Calculations on the C–F complex (C_{O}–F_{O}) in monoclinic hafnium(IV) oxide (#14) (charge 0, spin 1/2, on the O site with 4 Hf at a mean 2.20 Å and the O site with 3 Hf at a mean 2.08 Å, about C1 symmetry, nucleus: Hf with 6 O at 2.06 to 2.25 Å and 1 C at 2.24 Å, 2.24 Å from the atom with the most spin) with PBEsol on HSE06 geometries (remark: this charge is never the stable one; the isotropic part lacks core polarization) yield a ¹⁷⁷Hf isotropic hyperfine parameter a_iso of 48.8 MHz and an axial part (A∥ − A_iso)/2 of the ¹⁷⁷Hf hyperfine tensor of 7.16 MHz.

With DD-PBE0 on HSE06 geometries, we obtain for a Cu-on-Hf substitution in ordered Hf0.5Zr0.5O2 (#7) (polar orthorhombic phase, Hf and Zr in alternate (001) planes, charge +2, spin 3/2, about C1 symmetry, nucleus: Hf with 7 O at 2.04 to 2.21 Å, 3.64 Å from the atom with the most spin) (remark: hardly checked against measurements for such a metal; a lower, rearranged state exists; the isotropic part lacks core polarization) a ¹⁷⁷Hf isotropic hyperfine parameter a_iso of -8.75 MHz and an axial part (A∥ − A_iso)/2 of the ¹⁷⁷Hf hyperfine tensor of 0.18 MHz.

With PBEsol on HSE06 geometries, we obtain for a P-on-Si substitution in zircon-type hafnium(IV) silicate (charge 0, spin 1/2, about C2 symmetry, nucleus: Hf with 8 O at 2.11 to 2.27 Å, 3.5 Å from the atom with the most spin, mean of 2 alike) (remark: this charge is never the stable one; the isotropic part lacks core polarization) a ¹⁷⁷Hf isotropic hyperfine parameter a_iso of -5.72 MHz and an axial part (A∥ − A_iso)/2 of the ¹⁷⁷Hf hyperfine tensor of 0.44 MHz.